DFT results

PH3 on pristine freestanding graphene (adsorbed without dissociation, 0.77/nm²) was studied in r²SCAN+rVV10, where its shortest nonbonded P···C distance between adsorbate P and surface C equals 3.39 angstrom and its maximum adsorption-induced P–H bond length change equals 0.001 angstrom.